NbSi in Amm2 by DFT (LDA) => N(E) within ~0.4 eV of E$_{F}$ 0.489 states/eV per atom